r2SCAN+rVV10//rev-vdW-DF2 predicts that an adlayer of atomic N on Ir(100) (1.19 nm² cell) has an average formation energy per adsorbed species at 0.8 per square nanometre, relative to N2 in the gas phase of -0.28 eV, an average formation energy per adsorbed species at 5.0 per square nanometre, relative to N2 in the gas phase of -0.31 eV and an average formation energy per adsorbed species at 6.7 per square nanometre, relative to N2 in the gas phase of -0.28 eV.
r2SCAN+rVV10//rev-vdW-DF2 gives a layer of O atoms on the Al-terminated (110) facet of D0₂₃-type ZrAl3 (slab cell with a surface area of 1.47 nm²) (remark: not checked against measurements; the surface itself rearranges) an average formation energy per adsorbed species at 21.1 per square nanometre, relative to O2 in the gas phase of -4.81 eV and an average formation energy per adsorbed species at 21.8 per square nanometre, relative to O2 in the gas phase of -4.80 eV.